Calculated properties

Compound, Space group, Theory, min. optical phonon freq. at Γ (imag. as negative) [1/cm], one-third of the trace of the high-frequency dielectric tensor, Direction-averaged n(0)
ordered Ga0.4Al0.6P0.6As0.4, "R3m, #160", r²SCAN, 53.72, 8.616, 2.935